DFT results

compound  system  method  remark  result
Ti-site V in amorphous Ti42Si8N50  mean over sites  PBEsol on r²SCAN geometries  not checked against measurements; a learned potential made the glass; other atoms move most in some hops; sites were chosen for an easy hop of the host's atom  migration barrier into a neighboring Ti vacancy 1.32 eV; difference in vacancy-mediated diffusion activation energy from Ti self-diffusion, taken as barrier difference less vacancy binding energy 0.18 eV
Zr on Ti's site in amorphous Ti35Al15N50  mean over sites  r2SCAN  not checked against measurements; a learned potential made the glass; some hops don't start from their lowest state; sites were chosen for an easy hop of the host's atom  migration barrier into a neighboring Ti vacancy 0.59 eV